First-principles data

reaction MoH2Cp2* → MoHCp2* + H* on Mo(110) precovered with 1.7 (Cp) per nm², lateral cell area: 1.75 nm² by optB88-vdW//rev-vdW-DF2 (remark: the same calculation in rev-vdW-DF2 missed its lab check on clean surfaces' barriers; an adsorbate's ring lies on the surface, and has nearly left its metal) => activation barrier from the adsorbed reactant 0.21 eV
amorphous In-Ga-Zn oxide (In:Ga:Zn = 3:2:1), O atom (bonded to 1 In and 2 Ga; 2.62 Å from the defect) at an O vacancy with one H 2.9 Å away (charge -1; as H on metal; the missing O was bonded to 1 In, 1 Ga and 2 Zn; the metals nearest to the vacant site are Ga at 1.7 Å, In at 1.9 Å, Zn at 2.2 Å, Zn at 2.3 Å and In at 3.6 Å) by DFT-r2SCAN (remark: such values missed their lab check; a learned potential made the glass; it may ionize in a larger cell; metals trap two of the electrons, and in HSE06 such forms are almost never as stable as charge +1; the sign means little, as η is near 1) => quadrupole coupling C_Q of ¹⁷O -4.39 MHz, field-gradient asymmetry η 0.95
O-site F dopant in a-InGaZnO<sub>4</sub> (270 K/ps quench), per-site values, averaged by r2SCAN + transition-state theory (remark: a learned potential made the glass; not checked against measurements; a lower hop is often missed; one hop doesn't show how mobile it is; leaves out hops that are too fast for the theory, which lowers the mean) => log10 of the lowest-barrier hop's rate per second (charge +1, F moves to another place, at 100 °C) -5.0, log10 of the lowest-barrier hop's rate per second (charge +1, F moves to another place, at 250 °C) 0.2, log10 of the lowest-barrier hop's rate per second (charge +1, F moves to another place, at 400 °C) 3.1
Sn interface diffusion at the Cu(111) ∥ β-Si<sub>3</sub>N<sub>4</sub>(0001) CSL interface, 9:1 surface unit cells, twist angle 0°, in-plane strain in Si<sub>3</sub>N<sub>4</sub> of -0.3% and -0.3% by DFT-r2SCAN (remark: this method missed its lab check; an idealized interface) => migration barrier of the pair of substitutional Sn and a vacancy on Cu sites (along [-101]) 1.40 eV, migration barrier of the pair of substitutional Sn and a vacancy on Cu sites (along [1-21]) 1.40 eV
zircon-type ZrSiO<sub>4</sub>, Y at the Zr position paired with N at the O position, charge 0, spin 1, about Cs symmetry, nucleus: O with 1 Si at 1.63 Å and 2 Zr at 2.15 to 2.30 Å, 2.6 Å from the atom with the most spin, mean of 2 alike by PBEsol on HSE06 geometries => isotropic ¹⁷O hyperfine coupling a -7.04 MHz, axial ¹⁷O hyperfine coupling b (A∥ = a + 2b) -7.24 MHz, quadrupole coupling eQVzz/h of ¹⁷O -2.06 MHz, net spin on the atom (in its Voronoi cell) 0.086 electrons
decomposition of adsorbed SiCl<sub>4</sub> to adsorbed SiCl<sub>3</sub> and adsorbed Cl on silicon-terminated tetragonal WSi<sub>2</sub>(112) with 14.5 extra silicon atoms preadsorbed per square nanometer, lateral cell area: 1.24 nm² by RPBE//rev-vdW-DF2 (remark: the search may have missed a lower arrangement of the layer; the saddle is mainly another motion than the bond's breaking; the clean surface's value is doubtful; it binds differently on the clean surface) => energy of the transition state less that on the clean surface, both relative to the gas -0.08 eV
regular As–As bond carrying 2 additional H atoms, near the Al<sub>2</sub>O<sub>3</sub>/As-terminated GaAs(001) interface, 1.0 Å inside the GaAs from interface 1, where its top As-terminated (001) surface meets Al<sub>2</sub>O<sub>3</sub> by DFT-HSE06 (remark: one site in one model; not checked against measurements) => passivation reaction energy (negative if exothermic) exchanging atoms with H2 molecules (Fermi level at mid-gap of GaAs) 0.16 eV
wurtzite aluminum nitride (P6<sub>3</sub>mc), Zr at the Al position paired with Y at the Al position, charge -1, spin 1, about Cs symmetry, nucleus: Y with 5 N at 2.18 to 2.87 Å, part of the defect, 2.89 Å from the atom with the most spin by DFT-HSE06 (remark: hardly checked against measurements for such a metal; sensitive to the k-mesh; the orbital term is left out, and may be large; the isotropic part lacks core polarization) => isotropic ⁸⁹Y hyperfine coupling a -9.09 MHz, axial ⁸⁹Y hyperfine coupling b (A∥ = a + 2b) 2.45 MHz